Simulation summary

Formula & Symmetry & System & Theory & Result \\
\hline
WZrCB & R3m & - & rev-vdW-DF2 & average DOS within approximately ±0.2 eV of the Fermi level 0.407 states/eV per atom; average Fermi velocity 4.443 10⁵ m/s \\
CaAgGe & P-62m & +1.5% biaxial strain in the (0001) plane, other dimensions held & PBEsol & average DOS within approximately ±0.2 eV of the Fermi level 0.546 states/eV per atom; elastic strain energy 3.858 meV/atom; ⟨σ_∥⟩ (tension positive) 2.093 GPa \\
VReS2Te2 & P-6m2 & on the lattice of MoReS2Te2 & r²SCAN+rVV10 & average DOS within approximately ±0.2 eV of the Fermi level 0.350 states/eV per atom; spin polarisation near the Fermi level -17.42 %; maximum atom-resolved spin moment 1.034 μB \\
AlCuNi & F-43m & on the lattice of PtCuAl & PBEsol & average DOS within approximately ±0.2 eV of the Fermi level 0.595 states/eV per atom; average Fermi velocity 6.629 10⁵ m/s; maximum atom-resolved spin moment 0.000 μB \\
In2Ni & I4/mmm & - & RPBE & average DOS within approximately ±0.2 eV of the Fermi level 0.586 states/eV per atom \\
PtPdTe2Se2 & Pm & -1.2% uniaxial strain along [010] & LAK & average DOS within approximately ±0.2 eV of the Fermi level 0.372 states/eV per atom \\
cubic AlPt3 & - & -1.5% uniaxial strain along [110] & RPBE & average DOS within approximately ±0.2 eV of the Fermi level 0.661 states/eV per atom; average Fermi velocity 3.907 10⁵ m/s \\
gray tin (elemental tin) & - & - & PBE & average DOS within approximately ±0.2 eV of the Fermi level 0.047 states/eV per atom \\